Computed values

With HSE06, we obtain for Nb on Hf's site next to Si on Hf's site in monoclinic HfO2 (P21/c) (charge -2, spin 1/2, about C1 symmetry, nucleus: Nb with 7 O at 2.09 to 2.30 Å, part of the defect and with the most spin) (remark: not checked against measurements; may be spin-contaminated) a ⁹³Nb NQCC of -43.7 MHz and an electric field gradient asymmetry parameter of 0.75.